DFT results

Task: estimate the r2SCAN result for HgMg2S2Se (space group Cm).
Answer: a 7.156 angstrom, lattice parameter b 4.132 angstrom, unit-cell edge length c 10.36 angstrom, volumetric mass density 4.371 g/cm3, average nearest-neighbor distance 2.503 angstrom and avg. distance from Hg to its 4 NNs 2.615 angstrom

Q: What does r2SCAN+rVV10 give for Tc incorporated on the Os sublattice (Tc_Os) in OsHCl6 (space group C2/m) (1 in every 4 substituted)?
A: The a is 6.168 angstrom, the lattice parameter b is 10.47 angstrom, the unit-cell edge length c is 6.058 angstrom, the average nearest-neighbor distance at the 6-coordinate dopant site is 2.323 angstrom and the atomic volume change ΔΩ/Ω0 is 0.200 %.

Task: estimate the r2SCAN result for Ta4Ni3 (space group Cmmm).
Answer: a 4.863 angstrom, lattice parameter b 8.424 angstrom and unit-cell edge length c 4.974 angstrom

Q: What does HSE06 give for K2SrZn2S4 (space group C2/m)?
A: The a is 15.82 angstrom, the lattice parameter b is 4.041 angstrom, the unit-cell edge length c is 8.013 angstrom, the volumetric mass density is 3.015 g/cm3, the average nearest-neighbor distance is 2.615 angstrom and the lattice angle β of the conventional cell is 114.0 degrees.

Q: What does HSE06 give for S incorporated on the Br sublattice (S_Br) in H6AlO4Br (space group C2/c) (1 in every 4 substituted)?
A: The a is 9.038 angstrom, the lattice parameter b is 13.37 angstrom, the unit-cell edge length c is 5.185 angstrom, the average nearest-neighbor distance at the 6-coordinate dopant site is 2.390 angstrom and the atomic volume change ΔΩ/Ω0 is -1.367 %.

Measurements on BaCuO2 (infinite-layer, P4/mmm) find c = 4.08 Å (film, epitaxial on SrTiO3).
Task: estimate the r2SCAN result for infinite-layer barium cuprate.
Answer: a 3.967 angstrom and unit-cell edge length c 3.831 angstrom

Q: What does PBEsol give for CoPt3Ni3 (space group Imm2)?
A: The a is 2.649 angstrom, the lattice parameter b is 3.581 angstrom, the unit-cell edge length c is 18.59 angstrom, the volumetric mass density is 15.44 g/cm3, the average nearest-neighbor distance is 2.495 angstrom and the shortest interatomic distance is 2.381 angstrom.

Task: estimate the PBEsol result for TbRh3B2 (space group P6/mmm).
Answer: a 5.365 angstrom and unit-cell edge length c 3.088 angstrom

Q: What does r2SCAN+rVV10 give for Se substituting for Te in SnTe (space group Pnma) (12.5% Se)?
A: The a is 12.13 angstrom, the lattice parameter b is 4.384 angstrom, the unit-cell edge length c is 4.764 angstrom, the average nearest-neighbor distance at the 3-coordinate dopant site is 2.770 angstrom and the atomic volume change ΔΩ/Ω0 is -1.776 %.

Task: estimate the rVV10 result for W2V2S7Se (space group P1).
Answer: a 3.233 angstrom, lattice parameter b 5.596 angstrom and unit-cell edge length c 12.75 angstrom

Task: estimate the r2SCAN result for Rh2Co8Pt (space group C2/m).
Answer: a 13.07 angstrom, lattice parameter b 3.636 angstrom, unit-cell edge length c 5.792 angstrom, volumetric mass density 10.95 g/cm3, average nearest-neighbor distance 2.513 angstrom and lattice angle β of the conventional cell 106.0 degrees

Q: What does r2SCAN give for Pd incorporated on the Ge sublattice (Pd_Ge) in Y5Ge3 (space group P63/mcm) (1 in every 12 substituted)?
A: The a is 8.485 angstrom, the unit-cell edge length c is 6.448 angstrom, the average nearest-neighbor distance at the 11-coordinate dopant site is 3.216 angstrom and the atomic volume change ΔΩ/Ω0 is 0.136 %.

Task: estimate the r2SCAN+D3(BJ) result for Bi incorporated on the Si sublattice (Bi_Si) in InSiTe3 (space group P-31m) (8.33% Bi doping).
Answer: a 7.125 angstrom, unit-cell edge length c 7.216 angstrom, average nearest-neighbor distance at the 4-coordinate dopant site 2.852 angstrom and atomic volume change ΔΩ/Ω0 1.463 %

Q: What does r2SCAN give for Bi substituting for Hf (next to 6 Se) in a sheet of Hf3Zr2S4Se6 (1 in 6)?
A: The a is 3.755 angstrom, the lattice parameter b is 16.47 angstrom, the height difference Δz between the highest and lowest atoms is 3.421 angstrom, the average nearest-neighbor distance at the 6-coordinate dopant site is 2.859 angstrom and the relative variation of the area per atom is 1.513 %.

Task: estimate the HSE06 result for Se incorporated on the O sublattice (Se_O) (site 2 of 4) in Ga2GeO5 (space group Pnnm) (1 in every 20 substituted).
Answer: a 8.573 angstrom, lattice parameter b 8.218 angstrom, unit-cell edge length c 5.760 angstrom, average nearest-neighbor distance at the 3-coordinate dopant site 2.424 angstrom and atomic volume change ΔΩ/Ω0 2.815 %

Task: estimate the r2SCAN result for vanadium incorporated on the Sc sublattice in AlB2-type scandium diboride (1 in every 8 substituted).
Answer: a 3.116 angstrom, unit-cell edge length c 3.463 angstrom, average nearest-neighbor distance at the 12-coordinate dopant site 2.448 angstrom and atomic volume change ΔΩ/Ω0 -3.394 %